{"compound": "bare Cu(111)", "system": "O atom (in O2; bonded to O, and to 2 Cu of the surface) of reacted O3 (split into O2 (on Cu) and O (on Cu)), coverage 1.14 per nm²", "method": "r2SCAN on r2SCAN+rVV10 geometries", "remark": "other products may be lower", "ground-state partial charge on O from Bader analysis [e]": -0.53, "O Bader charge (core-hole state, incl. hole charge) [e]": -0.39, "core-hole-induced increase in the adsorbate's Bader electron count (overestimates CT)": 0.77}
{"compound": "Rh(cyclo[CH2CH2CHCHCH2CHCHCH])Cp adsorbed on Rh(111)", "method": "rev-vdW-DF2", "remark": "this method missed its lab check; a bond is so stretched that an adsorbate may be little more than its pieces", "formation energy with Rh(s), CH4(g) and H2(g) as reference states [eV]": 11.35}
{"compound": "alpha-Al2O3", "space_group": "R-3c, no. 167", "system": "P incorporated on the O sublattice (PO), overall spin moment 1 μB when the defect charge is 0, 0 μB when it is -1", "method": "DFT-HSE06", "remark": "such values missed their lab check", "structural relaxation energy of the q = 0 state from the atomic positions of the q = -1 state [eV]": 1.17, "S (q = 0, from the q = -1 geometry)": 15, "energy of the effective phonon mode at charge 0, 1D configuration coordinate for the 0/-1 transition [meV]": 65, "structural relaxation energy of the q = -1 state from the atomic positions of the q = 0 state [eV]": 1.19, "S (q = -1, from the q = 0 geometry)": 16, "energy of the effective phonon mode at charge -1, 1D configuration coordinate for the 0/-1 transition [meV]": 67}
{"compound": "In-Ga-O in the amorphous phase (In:Ga at. ratio 1:5)", "system": "O atom (bonded to 1 In and 2 Ga; 3.76 Å from the defect) at an O vacancy holding two H (charge +2; as one H on metal and a hydroxyl; the missing O was bonded to 3 Ga; nearest metals Ga at 2.0 Å, Ga at 2.2 Å, Ga at 2.6 Å, Ga at 3.2 Å and Ga at 3.4 Å)", "method": "LAK on r2SCAN geometries", "remark": "such values missed their lab check; a learned potential made the glass", "¹⁷O quadrupolar coupling constant C_Q [MHz]": 6.07}
{"compound": "In-Zn-O in the amorphous phase (In:Zn at. ratio 5:1)", "system": "O atom (neighbours Zn at 1.98 Å (which has 4 O), In at 2.09 Å (5 O), In at 2.30 Å (6 O), In at 2.31 Å (5 O); 2.71 Å from the defect) at interstitial H (charge -1; as H on metal; nearest metals In at 1.8 Å, In at 2.6 Å, In at 2.7 Å, In at 3.0 Å and In at 3.1 Å)", "method": "DFT-r2SCAN", "remark": "not checked against measurements; a learned potential made the glass; usually not the lowest form at this charge; without the cell's charged background, about 0.2 eV higher per unit of positive charge; with the core hole its sign may differ", "O 1s binding energy shift in the initial-state approximation, relative to the O mean in the pristine film [eV]": 0.18, "initial-state chemical shift of the O 1s XPS binding energy from the same atom's defect-free value [eV]": -0.42}
{"compound": "the aqueous cleavage of the Si-Sn bond of Si(OH)3-SnH3 (a cluster model of SiGeSn) by F⁻", "system": "3 further explicit waters, etchant at 1 mol/L, associative path", "method": "ωB97M-V/C-PCM//B3LYP-D4", "remark": "this method missed its lab check", "maximum Gibbs energy rise from the reactants or any minimum to a later transition state at 25 °C [kJ mol⁻¹]": 42.1, "log10 of the reaction rate per bond in 1/s from the Eyring equation at 25 °C with 1 M etchant": 5.4}
{"compound": "reaction WH2Cp2* + H* → WH2(Cp)* + CpH* on W(110)", "method": "rev-vdW-DF2", "remark": "this method puts whole depositions too far uphill", "ΔE of reaction with adsorbates at infinite separation [eV]": 0.32}
{"compound": "missing O atom near the interface of a HfSiO4 film on Si(001)", "system": "Si(001)/a-HfSiO4, lower interface (#2), 5.7 Å into the HfSiO4, bonded to 2 Si", "method": "DFT-r2SCAN", "remark": "one site in one model; a metastable level in HSE06; not converged with the cell's size; a lower structure may be missing; the same calculation in HSE06 missed its lab check", "defect level (+2/+1) above EV of silicon [eV]": 0.23}
{"compound": "Mo(C6H6)2 on NH-precovered Mo(110) (9.1 NH/nm²)", "system": "simulation cell of 1.75 nm² in the surface plane", "method": "rev-vdW-DF2", "remark": "the layer rearranges into a higher form than its reference, and a lower one may exist", "nearest surface Mo distance from adsorbate C [Å]": 2.30, "d_max(Mo-C) within the adsorbate [Å]": 2.39, "longest C–C bond in the adsorbed species [Å]": 1.50}
{"compound": "CO2/porous h-BN (one molecule, free-standing monolayer, one six-atom ring removed, one H on each of the 6 pore-edge atoms)", "method": "rev-vdW-DF2 on r2SCAN+rVV10 geometries", "remark": "r2SCAN+rVV10 missed its lab check on the few such cases measured; the molecule can also react with the sheet", "physisorption energy (negative if bound) [eV]": -0.165}
{"compound": "cyclo[CH(SiCl2)CHCHCHCH] adsorbed on Si-terminated C49-TiSi2(021) (axes a < c < b)", "method": "rev-vdW-DF2", "remark": "this method missed its lab check", "ΔEf [HCl(g)/SiH4(g)/CH4(g)/H2(g) reference] [eV]": 2.90}
{"compound": "gaseous AlMe(Me-amd)⁻", "system": "anion of: (N,N'-dimethylacetamidinato)(methyl)aluminium", "method": "ωB97M-V//ωB97X-D3(BJ)", "lowest-energy spin multiplicity": 1}
{"compound": "the third intermediate in the aqueous cleavage of the Ga-O bond of Ga(OH)2(H2O)-OGa(OH)2(H2O) (a cluster model of Ga2O3) by HO2⁻ (keeping its O-O bond)", "system": "3 further explicit waters, etchant at 1 mol/L, a path on which the metal first binds the new group; at this point: with the bond whole and a new group other than water on the metal", "method": "B3LYP-D4/C-PCM", "gallium–oxygen separation along the bond to the leaving group [Å]": 1.902}
{"compound": "Si(100) (2×1) reconstructed surface with every dimer atom capped by one H", "system": "reaction Mo(PhEt)2 → Mo(PhEt)* + PhEt (with further changes of bonds; Mo(PhEt)2 = bis(ethylbenzene)molybdenum), lateral cell area: 1.18 nm²", "method": "rev-vdW-DF2//r2SCAN+rVV10", "remark": "not checked against measurements; a structure isn't fully relaxed; other bonds change too", "reaction energy between isolated reactants and isolated products [eV]": -0.45}
{"compound": "L12 Pd3Sc", "space_group": "Pm-3m, no. 221", "method": "RPBE", "remark": "not checked against measurements", "electron-phonon mass enhancement parameter λ": 0.245, "transport electron-phonon coupling constant λtr": 0.268, "ω_log [meV]": 12.2}
{"compound": "a free-standing (101) film of 8 cation layers cut from polar orthorhombic (Pca21) ZrO2", "system": "polar axis c, with 1 × (O replaced by N on the positive face and H⁺ added on the negative face) per 37 Å² cell", "method": "r2SCAN+rVV10", "remark": "not checked against measurements", "interplanar spacing of cation planes 7 and 8, indexed from the surface the polarization points toward [Å]": 1.637}
{"compound": "P42/nmc tetragonal Hf0.5Zr0.5O2:(La,F), La on 3.12% of cation sites, F on 1.56% of anion sites", "system": "fully relaxed, single Zr16Hf15LaO63F SQS", "method": "r2SCAN+rVV10", "O effective coordination number": 3.3, "mean bond distance of O to its bonded neighbours [Å]": 2.149, "F effective coordination number": 2.8, "mean bond distance of F to its bonded neighbours [Å]": 2.204}
{"compound": "delta′-Ti2N", "space_group": "I41/amd", "system": "r2SCAN structure", "method": "PBEsol + Boltzmann transport with a constant relaxation time", "remark": "the same calculation in r2SCAN missed its lab check on Hall coefficients for a constant mean free path; the mean Hall coefficient's sign depends on the scattering that is assumed", "ordinary RH (B ∥ a, B → 0, 295 K) [×10⁻¹⁰ m³/C]": -0.479, "ordinary Hall resistivity per unit field ρH/B at 295 K for weak B along c (negative for electron-like conduction) [×10⁻¹⁰ m³/C]": 0.089, "directionally averaged low-field Hall coefficient R0 at T = 295 K [×10⁻¹⁰ m³/C]": -0.290}
{"compound": "clean Si-Co-Si trilayer-terminated CoSi2(111)", "system": "Mo atom (bonded to 2 O and 2 Cl, and to 3 Co and 2 Si of the surface) of intact adsorbed MoO2Cl2, surface concentration Γ = 0.91 nm⁻²", "method": "r2SCAN ΔSCF on r2SCAN+rVV10 geometries", "remark": "not checked against measurements; partly dissociated, with a bond stretched by over 18%; less sure for a transition metal in a compound", "work-function-corrected Mo 3d5/2 BE shift (adsorbate-free surface Φ added) relative to Mo coordinated by 2 O and 2 Cl in gas-phase MoO2Cl2 [eV]": -5.75, "initial-state contribution to the Mo 3d5/2 core-level shift relative to Mo bonded to 2 O and 2 Cl in gas-phase MoO2Cl2, after adding the work function of the adsorbate-free surface [eV]": -1.63, "final-state (screening) part of the Mo 3d5/2 shift (relative to Mo bonded to 2 O and 2 Cl in gaseous MoO2Cl2, after adding the adsorbate-free surface's work function) [eV]": -4.12}
{"compound": "polar orthorhombic (Pca21) ZrO2 with Y on 6.25% of the cation sites and compensating vacancies on 1.56% of the O sites", "system": "(001) film at -1% biaxial strain, one quasi-random Zr30Y2O63 cell, single domain, axis 1 the long one and 3 along the polarization as counted from fluorite", "method": "DFT-PBEsol", "remark": "not checked against measurements", "effective d33 of a film clamped by its substrate, along the film normal [pm/V]": -2.98}
{"compound": "antipolar orthorhombic (Pbca) HfO2 with Sn on 3.12% of the cation sites", "system": "stress-free, one quasi-random Hf31SnO64 cell", "method": "HSE06 on r2SCAN+rVV10 geometries", "remark": "not checked against measurements", "theoretical VBM–CBM gap (counting any defect levels) [eV]": 5.73}
{"compound": "the reaction Al(N(CH3)2)3Cl* → Al(N(CH3)2)2Cl* + N(CH3)2* on Al/Ni-terminated NiAl(110)", "method": "RPBE//rev-vdW-DF2", "remark": "this method puts whole depositions too far uphill", "ΔE of reaction with adsorbates at infinite separation [eV]": -0.68}
{"compound": "reduced-density amorphous InGaZnO4 (ρ = 5.53 g cm⁻³)", "system": "O atom (bonded to 1 In, 1 Ga and 1 Zn at 1.82 to 2.18 Å), quenched sample no. 8, free of defects", "method": "r2SCAN with semicore states", "remark": "such values missed their lab check; a learned potential made the glass", "¹⁷O quadrupolar coupling constant C_Q [MHz]": 4.43}
{"compound": "hydroxylated (101) face of α-cristobalite SiO2 with 4.9 OH nm⁻² present as single silanols", "system": "band of the Si-H stretch of SiH2 bonded to two O (2 modes per cell) at the reacting site after the step O-SiH2I* + H2O → O-SiH2(OH)* + HI (earlier: SiH2I2 binds at O-H and loses I as HI), lateral cell size 1.6 nm²", "method": "r2SCAN+rVV10", "remark": "such values missed their lab check in r2SCAN+rVV10; the product may have lower forms", "lowest harmonic frequency in the band [cm⁻¹]": 2245, "harmonic wavenumber of the highest mode in the band [cm⁻¹]": 2265}
{"compound": "the reaction PH3* → PH2* + H* on Al/Rh-terminated RhAl(110)", "method": "harmonic transition-state theory on optB88-vdW//rev-vdW-DF2", "remark": "the same calculation in rev-vdW-DF2 missed its lab check on barriers; the saddle is mainly another motion than the bond's breaking", "log10 of the forward rate constant in s⁻¹ at 200 °C": 10.1, "log10 of the forward rate constant in s⁻¹ at 300 °C": 10.4, "log10 of the forward rate constant in s⁻¹ at 400 °C": 10.6, "log10(k_rev/s⁻¹) at 300 °C, per site at unit coverages": 6.4, "log10 of the probability of reaction per surface impingement from the gas at 300 °C": 0.0}
{"compound": "amorphous In-Ga-Zn oxide (In:Ga:Zn = 4:1:1)", "system": "O atom (bonded to 3 In and 1 Zn at 2.01 to 2.23 Å), defect-free, quenched sample 3", "method": "HSE06 on r2SCAN geometries", "remark": "such values missed their lab check; a learned potential made the glass", "¹⁷O quadrupolar coupling constant C_Q [MHz]": 3.61}
{"compound": "fragmentation of an isolated AlCl3(PH3) molecule into AlCl3⁻ and PH3 upon electron attachment", "method": "ωB97M-V//ωB97X-D3(BJ)", "remark": "not checked against measurements", "0 K thermochemical threshold energy [eV]": -0.51}
{"compound": "N on O's site in amorphous In-Ga-Zn oxide (In:Ga:Zn = 4:2:3)", "system": "at an O site originally bonded to Ga at 1.83 Å, Zn at 2.03 Å, In at 2.18 Å, Fermi level at the conduction band minimum, against ½N2 and ½O2", "method": "DFT-r2SCAN", "remark": "a learned potential made the glass; not checked against measurements, and a related check on crystals missed; a single hole may be bound too weakly; one site in one model", "defect formation energy, q = 0 [eV]": 4.33}
{"compound": "the gas-phase ion-pair formation e⁻ + c-C4H2F4 → C4HF4⁺ (SMILES FC1(F)[C]=CC1(F)F) (rearranged) + H⁻ + e⁻", "system": "parent molecule: 3,3,4,4-tetrafluorocyclobutene", "method": "CCSD(T)//ωB97X-D3(BJ)", "remark": "not checked against measurements", "0 K thermochemical threshold energy [eV]": 12.06}
{"compound": "sodium atom replacing indium in a free-standing InSe monolayer", "method": "rev-vdW-DF2", "remark": "a further charge may be stable", "preferred charge state when the Fermi level lies at the middle of the band gap [e]": 0.00}
{"compound": "hydrogen transfer from adsorbed CHNH2 to the N-terminated ε-TaN(10-11) surface to form adsorbed CNH2", "method": "rev-vdW-DF2", "remark": "not checked against measurements", "ΔE of reaction with adsorbates at infinite separation [eV]": -0.33}
{"compound": "amorphous organosilicate dielectric (SiCOH) containing one -CH3 group per silicon atom (simulated as Si22C22O33H66)", "system": "one HF molecule, at the limiting aperture of a single model cell, centered 1.2 Å from the closest atom of the undeformed glass, with a nearest contact of 1.58 Å from diffusant H to network O", "method": "r2SCAN on r2SCAN+rVV10 geometries", "remark": "not checked against measurements; the glass is a bond-switching model; one of the path's saddles is unconfirmed, so the barrier may be too low; a lower path may be missing", "activation energy of permeability (peak of the lowest-barrier path across the glass, gas-phase reference) [eV]": -0.11, "Ea for diffusion (highest transition state on the easiest route through the glass vs. the most stable site) [eV]": 0.33}